Calculated properties

(111)-oriented polar orthorhombic Hf₀.₅Zr₀.₅O₂ (space group Pca2_1) between short-circuited (0001)-oriented ruthenium electrodes, 6 cation planes thick, ordered alloy, hcp Ru strained to fit the film, abrupt single-domain model, polarization counted from cubic fluorite, with 1 O removed for each outermost cation at its top interface | PBEsol on r²SCAN+rVV10 geometries (remark: not checked against measurements) | up-minus-down polarization difference in n-type SBH, averaged over both electrodes -0.16 eV | energy difference between the two polarisation directions (upward minus downward) 0.24 J/m^2
tetragonal (P4mm) BaTiO₃(001) sandwiched between RuO₂-terminated SrRuO₃(001) electrodes under short-circuit conditions, 17 cation planes thick, ending in BaO, cubic perovskite SrRuO3 strained to fit the film, abrupt single-domain model, with Sr in place of all the outermost cations at its top interface | r²SCAN+rVV10 (remark: not checked against measurements; sensitive to spin) | up-minus-down polarization difference in n-type SBH, averaged over both electrodes -0.03 eV
a shorted capacitor of polar (Pca21) Hf0.5Zr0.5O2 (001) between Ti-ended TiN(111) electrodes, 8 cation planes thick, ordered alloy, rock-salt TiN strained to fit the film, abrupt single-domain model, polarization counted from cubic fluorite, with 1 O removed for each outermost cation at its top interface | LDA on r²SCAN+rVV10 geometries (remark: not checked against measurements; a band edge is near the Fermi level in r2SCAN+rVV10, so carriers may spill into the film) | up-minus-down polarization difference in n-type SBH, averaged over both electrodes -0.21 eV
(0001)-oriented wurtzite Al₀.₆₇Sc₀.₃₃N between shorted (111)-oriented platinum electrodes, 8 cation planes thick, ordered alloy with zigzag chains of the rarer cation, fcc Pt strained to fit the film, abrupt single-domain model, with 1/3 H added for each outermost cation at its top interface | PBEsol on r²SCAN+rVV10 geometries (remark: not checked against measurements) | up-minus-down polarization difference in n-type SBH, averaged over both electrodes -0.09 eV | energy difference between the two polarisation directions (upward minus downward) 0.16 J/m^2
(001)-oriented polar orthorhombic Hf₀.₅Zr₀.₅O₂ (space group Pca2_1) between short-circuited (110)-oriented molybdenum electrodes, abrupt single-domain model, ordered alloy of 8 cation layers, bcc Mo coherently strained to the film, cubic fluorite as the polarization reference, 1/2 ML of O added at the top interface (1 ML = one per outermost cation) | TASK on r²SCAN+rVV10 geometries (remark: not checked against measurements) | up-minus-down polarization difference in n-type SBH, averaged over both electrodes 0.14 eV
a shorted capacitor of tetragonal (P4mm) BaTiO3 (001) between TiN(001) electrodes, 16 cation planes thick, ending in TiO2 below and BaO above, rock-salt TiN strained to fit the film, abrupt single-domain model | TASK on r²SCAN+rVV10 geometries (remark: not checked against measurements; the electrode is strained by up to 6.1%; carriers spilled into the film in r2SCAN+rVV10, so barriers and fields reflect a pinned band edge, not the interface; rough, as the potential in the film isn't linear) | up-minus-down polarization difference in n-type SBH, averaged over both electrodes 0.17 eV